{"compound": "Y2HfTi3Rh6", "space_group": "I4mm", "method": "DFT-PBEsol", "density of states within about 0.4 eV of the Fermi level [states/eV per atom]": 0.820, "energy of mixing from YHf2Rh3 and YTi2Rh3 in the P4/mmm structure [meV/atom]": 9.800}
{"compound": "Ti5Rh4Pt", "space_group": "P4/mmm", "method": "HSEsol", "density of states within about 0.2 eV of the Fermi level [states/eV per atom]": 0.689}
{"compound": "PdAu3In3Sn3", "space_group": "P3m1", "method": "PET-OMat-S (machine-learned potential)", "volume [Å³/atom]": 23.9}
{"compound": "Zr5Se7O", "space_group": "R3m", "method": "DFT-PBEsol", "volume [Å³/atom]": 22.5}
{"compound": "KNaSn2Cl6", "space_group": "R3", "system": "neutral Va_K defect, 40-atom cell, from the pure elements", "method": "DFT-HSE06", "remark": "doubtful: it includes the strain energy of another functional's geometry", "defect formation energy [eV]": 4.05}
{"compound": "CrMo2CN2", "space_group": "P-6m2", "system": "(11-20) surface plane, 7.0 Å film", "method": "BLYP", "work function [eV]": 3.92}
{"compound": "IrAsTe", "system": "(010) surface slab, about 12 Å thick, with Se for the outermost Te", "method": "GW (G0W0@PBE)", "calculated smallest direct gap [eV]": 1.282}
{"compound": "antiperovskite Sr3SnO", "space_group": "Pm-3m", "system": "Si_Sn defect, 1 in 7", "method": "HISS", "calculated widest gap near the Fermi level [eV]": 0.344, "calculated gap between filled and empty levels [eV]": 0.344}
{"compound": "ordered Pt3Si0.25Ge0.75", "space_group": "Cm", "method": "PET-OMat-S (machine-learned potential)", "volume [Å³/atom]": 15.6}
{"compound": "CuInHf2O6", "space_group": "R3", "system": "neutral In_Hf defect (site 1 of 2), 40-atom cell", "method": "r2SCAN+D3(BJ)", "mean outward shift of the defect site's first shell of neighbours [Å]": 0.081, "largest shift of a host atom [Å]": 0.167}
{"compound": "Ba2CaMoO6", "space_group": "C2/m", "system": "(010) surface plane, 11.7 Å film", "method": "HSE12s+SOC", "calculated smallest direct gap [eV]": 3.715}
{"compound": "RhCo3Sb12", "space_group": "R-3", "system": "As_Sb defect (next to 1 Co, 1 Rh and 2 Sb), 1 in 24", "method": "rVV10", "remark": "doubtful: it includes the strain energy of another functional's geometry", "substitution energy [eV]": 0.05}
{"compound": "MgGa2", "space_group": "Fd-3m", "system": "neutral Va_Ga defect, 48-atom cell", "method": "DFT-r2SCAN", "density of states within about 0.4 eV of the Fermi level [states/eV per atom]": 0.393}
{"compound": "CoAuSn4", "space_group": "P4/mmm", "method": "BEEF-vdW", "remark": "doubtful: it includes the strain energy of another functional's geometry", "energy of formation [eV/atom]": 0.00}
{"compound": "AgCu2AuSn2", "space_group": "Cmcm", "system": "(010) surface plane, 6.3 Å film", "method": "HISS", "density of states within about 0.2 eV of the Fermi level [states/eV per atom]": 0.249}
{"compound": "IrNi4", "space_group": "I4/m", "system": "(110) surface, 11.9 Å film", "method": "optPBE-vdW", "net moment [μB/atom]": 0.24}
{"compound": "MgV2O6", "space_group": "C2/m", "system": "Ti_V defect, 1 in 12", "method": "DFT-PBEsol", "net spin moment of the cell [μB]": 1, "largest spin moment on one atom [μB]": 0.395}
{"compound": "ordered Hf0.4Zr0.6N", "space_group": "I4/mmm", "method": "DFT-PBEsol", "energy of formation [eV/atom]": -1.91}
{"compound": "infinite-layer CaCuO2", "system": "neutral Li_i defect, 32-atom cell", "method": "DFT-r2SCAN", "density of states within about 0.4 eV of the Fermi level [states/eV per atom]": 0.157}
{"compound": "Y2Ni2Cu3", "space_group": "C2/m", "method": "DFT (LDA)", "density of states within about 0.4 eV of the Fermi level [states/eV per atom]": 0.597}
{"compound": "BaMnS2O8", "space_group": "R-3", "system": "neutral H_i defect, 36-atom cell, from the pure elements", "method": "DFT-PBEsol", "defect formation energy [eV]": 2.63}
{"compound": "K2CdPbO4", "space_group": "P2/m", "system": "neutral Va_Pb defect, 32-atom cell", "method": "DFT-r2SCAN", "mean outward shift of the defect site's first shell of neighbours [Å]": 0.321, "largest shift of a host atom [Å]": 0.412}
{"compound": "CoGaSn", "space_group": "F-43m", "system": "Cu substituting for Ga, 1 in 8", "method": "DFT-r2SCAN", "density of states within about 0.4 eV of the Fermi level [states/eV per atom]": 0.666}
{"compound": "CoNi2Al4", "space_group": "R-3m", "system": "(0001) surface plane, 6.5 Å film", "method": "SCAN+rVV10", "work function [eV]": 4.66}
{"compound": "Hg3SSe2", "space_group": "Cc", "system": "(010) surface plane, 6.4 Å film", "method": "DFT-r2SCAN", "ionization energy [eV]": 5.54}
{"compound": "Ga4BP5", "space_group": "R3m", "system": "(11-20) surface plane, 7.4 Å film", "method": "DFT-r2SCAN", "electron affinity [eV]": 4.26}
{"compound": "Cd4Sn5GeO16", "space_group": "P-1", "system": "neutral Sn_i defect, 26-atom cell, from the pure elements", "method": "DFT-PBEsol", "defect formation energy [eV]": 0.32}
{"compound": "FeRh2Ge", "space_group": "I4/mmm", "method": "DFT-HSE06", "remark": "doubtful: it includes the strain energy of another functional's geometry", "energy of formation [eV/atom]": -0.66}
{"compound": "gamma-MnO2", "space_group": "C2/m", "system": "(001) surface plane, 10.5 Å film", "method": "HISS", "remark": "not the ground state", "ionization energy [eV]": 9.25}
{"compound": "YCo2Zn", "space_group": "R3m", "system": "(11-20) surface plane, 4.0 Å film", "method": "PBEsol+SOC", "net moment [μB/atom]": 0.41}
{"compound": "scheelite-type BaMoO4", "space_group": "I41/a", "system": "Sb substituting for Mo, 1 in 8", "method": "DFT-HSE06", "remark": "doubtful: it includes the strain energy of another functional's geometry", "substitution energy [eV]": 6.63}
{"compound": "RbAgC2", "space_group": "P4/mmm", "system": "N_C defect, 1 in 16", "method": "DFT-r2SCAN", "substitution energy [eV]": -0.52}